[r2SCAN] trigonal F6 Ga1 Ni1 Tl1 (space group P312): computed electronic band gap = 3.4 eV
[PBEsol+D3] triclinic Br2 Ca3 O4 Si1 (space group P1̄): computed E_g^dir = 4.434 eV
[r2SCAN] tetragonal Al3 Mo5(001) slab (space group I4/mcm), 6.6 Å film: surface energy = 2.4 J/m²
[PBEsol+D3(BJ)] orthorhombic Ge3 Sn1(001) slab (space group Cmcm), 8.3 Å film, hydrogen-capped: conduction band minimum below the vacuum level = 3.6 eV
[HSE03] Sc4Ru3Co (space group I4/mmm), (100) surface, 11.1 Å film: work function = 3.9 eV
[PET-MAD-S 1.6 (machine-learned potential)] tetragonal Bi2 O2 Te1 (space group I4/mmm), Pb-on-Bi substitution (Pb_Bi), 1 in 10: substitution energy = -0.2 eV
[B3LYP] orthorhombic Cu4 In4 S3 Se5 (space group Imm2): threshold energy for strong absorption (10 per micrometer) = 2.354 eV, optical reflectance for 589 nm light = 24.43 %, real refractive index (589 nm) = 2.910, k at 589 nm = 0.341, real refractive index (193 nm) = 2.514, k at 193 nm = 1.558
[HSE06] LuAlO₃ perovskite: computed electronic band gap = 7.7 eV